Calculated properties

Calculations on PbCdSSe [R3m] (at 1 GPa) with r²SCAN+D3(BJ) yield a hole effective mass (harmonic mean over directions) of 0.438 mₑ.

With PBEsol, we obtain for trigonal Al₃GaP₂As₂ [P3m1] (remark: doubtful) a conduction-band effective mass of 0.30 mₑ.

With revPBE, we obtain for rhombohedral RhCo intermetallic [R-3m] a DOS within ~0.4 eV of E_F of 1.449 states/eV per atom and a max. atomic spin moment m_s of 1.843 μB.

With r²SCAN, we obtain for omega-phase zirconium a wavenumber of the lowest-lying optical phonon at the Brillouin zone centre (negative if imaginary) of 88.35 cm-1.